Simulation summary

AgCrSnS<sub>4</sub> [Imma, orthorhombic] by r2SCAN meta-GGA -> rms displacement along one axis at 298 K (Ag) 0.120 Å, rms displacement along one axis at 298 K (Cr) 0.081 Å, rms displacement along one axis at 298 K (Sn) 0.090 Å, rms displacement along one axis at 298 K (S) 0.088 Å
Sr<sub>2</sub>Au<sub>3</sub>ZnGe<sub>4</sub> [P-4m2, tetragonal] by PBEsol + spin-orbit coupling -> plasma energy 4.4 eV, root mean square Fermi speed 0.65 ×10⁶ m/s, coupling weighted logarithmic mean phonon energy 9.1 meV, coupling weighted root mean square phonon energy 13 meV, lambda times mean square phonon energy 96 meV², phonon energy below which half of lambda lies 8.8 meV
LaTa<sub>3</sub>O<sub>9</sub> [Pnma, orthorhombic] by r2SCAN meta-GGA -> mean phonon frequency (La) 129 cm-1, mean phonon frequency (Ta) 181 cm-1, mean phonon frequency (O) 452 cm-1
Sr<sub>5</sub>CaO<sub>6</sub> [C2/m, monoclinic], mobile holes (h⁺) by r2SCAN + spin-orbit coupling -> Seebeck coefficient at 300 K (doping 1e+18 per cm³) 705 μV/K, Seebeck coefficient at 300 K (doping 1e+19 per cm³) 508 μV/K, Seebeck coefficient at 300 K (doping 1e+20 per cm³) 319 μV/K, Seebeck coefficient at 300 K (doping 1e+21 per cm³) 165 μV/K